Calculated properties

Ta6SnSb (Pm-3) by r2SCAN (remark: doubtful: it includes the strain energy of another functional's geometry) => ΔEf -0.13 eV atom⁻¹